Within r2SCAN meta-GGA, MgRhPt (space group Imma, #74) is found to have a shear elastic modulus of 75.7 GPa, an E of 198 GPa, a Poisson's ratio σ of 0.31, a density of 10.8 g/cm³, a bulk modulus of elasticity of 172 GPa and an AU of 0.59.

Within r²SCAN+U, KMnPaO5 (space group C2/c) is found to have a valence band edge splitting ΔEv between spin channels of 1.41 eV and a CBM offset between the two spin channels of 1.54 eV.